Calculated properties

According to DFT-r2SCAN, a neutral interstitial C atom (C_i) in Ca2RhPt3Ga4 (P-4m2) (30-atom cell) has a mean density of states in a window of roughly ±0.4 eV centred on E_F of 0.437 states/eV per atom.

According to DFT-PBEsol, Sc8PdCu2 (C2/m) has a mean density of states in a window of roughly ±0.4 eV centred on E_F of 0.982 states/eV per atom.

At the DFT-HSE06 level, a W substitutional on Mo (W_Mo) (next to 2 Mo and 6 Ta) in Ta3Mo5 (P4/mmm) (1 in 20) shows a mean density of states in a window of roughly ±0.4 eV centred on E_F of 0.462 states/eV per atom.

According to DFT-PBEsol, Hg substituting for In (site 3 of 5) in In5N3P2 (Cm) (1 in 15) has a mean density of states in a window of roughly ±0.4 eV centred on E_F of 0.130 states/eV per atom.